crystal  symmetry  case  functional  E_vac − E_CBM [eV]
GaAl2As3(10-10)  P63mc  film thickness 6.9 Å  DFT-HSE06  3.65